Calculated properties

Calculations on Ca2TeI2 (R-3m, rhombohedral) with r2SCAN+SOC yield a r²SCAN energy gap with spin-orbit interaction of 2.69 eV. With r2SCAN+SOC, we obtain for C11H9CuIN3O (P-1, triclinic) a r²SCAN energy gap with spin-orbit interaction of 1.30 eV. Calculations on alpha-LiAlSi2O6 with r2SCAN+SOC yield a r²SCAN energy gap with spin-orbit interaction of 6.46 eV. Calculations on SrAg2HgBr6 (R3, rhombohedral) with r2SCAN+SOC yield a r²SCAN energy gap with spin-orbit interaction of 1.33 eV.